DFT results

Task: estimate the EV93 result for rhombohedral Ga$_2$Y$_2$Sc$_3$N$_7$ [R3m, #160] (+1.2% biaxial strain in the (0001) plane).
Answer: conduction-band effective mass 0.40 mₑ

Measurements on GaAgS2 (chalcopyrite, I-42d) find a band gap of 2.55 eV.
Q: What does PBEsol+D3 give for trigonal GaAgS$_2$ [P3m1, #156]?
A: The computed lowest direct band-gap energy E$_{dir}$ is 1.071 eV.

Q: What does PET-OMat-S (machine-learned potential) give for NiPd2 [C2/m] (at 16 GPa)?
A: The volume is 13 Å³ per atom.

Q: What does PBEsol+DMFT give for monoclinic PdHF$_6$ [C2/m, #12]?
A: The largest local d moment surviving at long times in the paramagnet is 0.585 Bohr magnetons and the largest instantaneous d-shell magnetic moment is 1.328 Bohr magnetons.

Task: estimate the GGA-PBEsol result for Ni2SnBi [P3m1].
Answer: volume 18 Å³ per atom

Q: What does PET-OMat-S (machine-learned potential) give for tetragonal Pt$_2$CrV [P4/mmm, #123]?
A: The E$_f$ is -0.4 eV/atom.

Q: What does PET-OMat-S (machine-learned potential) give for trigonal Mo$_2$Nb$_4$C$_3$ [P3m1, #156]?
A: The lowest ω$_{opt}$(Γ) (< 0 if imaginary) is 54.58 cm-1.

Q: What does GW (G0W0@PBEsol) give for triclinic C$_2$H$_8$ClNOSn [P$\bar{1}$, #2]?
A: The computed VBM–CBM gap is 5.6 eV.

Q: What does SOGGA give for orthorhombic CrLaC$_2$ [Amm2, #38] (spins 120° spiral)?
A: The maximum local spin moment is 0.781 Bohr magnetons and the E − E(FM start) is 73.89 meV per Cr atom.

Task: estimate the HSEsol result for orthorhombic Bi$_2$Zr$_3$P [Cmcm, #63].
Answer: electronic density of states near the Fermi level (within about 0.4 eV) 0.394 states/eV per atom

Q: What does r2SCAN+SOC give for tetragonal Au$_4$Hf [I4/m, #87]?
A: The electronic density of states near the Fermi level (within about 0.2 eV) is 0.239 states/eV per atom.

Q: What does GGA-PBEsol give for tetragonal PtNi$_3$Ta$_8$ [I4$_1$22, #98]?
A: The electronic density of states near the Fermi level (within about 0.4 eV) is 0.862 states/eV per atom and the relative energy E$_{rel}$ (reference: P422 ordering) is 2.547 meV per atom.